amorphous InGaO_x (In/Ga = 2/1), O atom (bonded to 2 In and 1 Ga; 2.53 Å from the defect) at interstitial H (charge -1; as a hydroxyl; nearest metals In at 2.6 Å, In at 2.6 Å, In at 2.8 Å, In at 2.9 Å and In at 3.3 Å) / LAK on r2SCAN geometries (remark: such values missed their lab check; a learned potential made the glass; metals trap two of the electrons, and in HSE06 such forms are almost never as stable as charge +1) / quadrupole coupling C_Q of ¹⁷O: 4.03 MHz